r2SCAN predicts that hexagonal GaCr$_2$C in #194 has a calculated band gap of 0.00 eV. Experimentally, it has a band gap of 0 eV (Cr2AlC type, a metal, no gap). HSE06 predicts that the (100) surface of CaLaAl3O7 in P21 (ending in Ca over half a plane of La and 2 O, from the bulk band edges) has an ionization energy of 4.25 eV. r2SCAN gives Br migration by the interstitial mechanism in Ge in Fd-3m (diamond-cubic, charge +1) a migration barrier (in all three dimensions) of 1.66 eV. r2SCAN with HSE06 band edges gives interstitial Cu in Cu3PSe2S2 in Pmn21 (in the growth that favours it most) a formation energy with Fermi level in mid gap of 1.60 eV. r2SCAN on a learned potential's paths gives In migration by the vacancy mechanism in InVO4 in Cmcm (charge: 3, path: the easiest) a migration barrier of 1.94 eV. r2SCAN with HSE06 band edges gives a Be dopant on a B site in hexagonal Ba$_3$BO$_3$As in #194 a transition level above valence band (0/-1) of 0.05 eV and a transition level below conduction band (0/-1) of 2.25 eV. r2SCAN gives Co and Ga on each other's sites in cubic GaCo$_3$C in #221 (charge: 0) an energy to exchange two nearby atoms of 2.60 eV. DD-RSH-CAM predicts that Se vacancy in Ba2BiInSe5 in Cmc21 (site 4a at 0 0.5 0.91) (remark: further charges may be stable) has a transition level above valence band (+2/0) of 1.21 eV and a transition level below conduction band (+2/0) of 0.83 eV. r2SCAN predicts that the complex formed by an Al dopant on a Hf site and a Si dopant on a Hf site in monoclinic ordered Hf$_{0.5}$Zr$_{0.5}$O$_2$ in #7 (ordered alloy phase) (remark: the host may rearrange around Al_Hf–Si_Hf(+1)) has a transition level above valence band (+1/0) of 0.22 eV. HSE06 predicts that a Fe dopant on a Zn site in triclinic In$_2$ZnSe$_2$S$_2$ in #1 has a transition level above valence band (+1/0) of 0.49 eV and a transition level below conduction band (+1/0) of 1.69 eV. r2SCAN predicts that the (01$\bar{1}$2) surface of rhombohedral Nb$_2$O$_3$ in #148 (terminated by NbO (out of NbO$_2$), with O (out of NbO$_2$) and NbO beneath, from the bulk band edges) has an ionization energy of 3.36 eV. HSE06 predicts that the (01-12) surface of Sr3ZnPtO6 in R-3c (ending in O over SrZn, from the bulk band edges) has an ionization energy of 5.69 eV.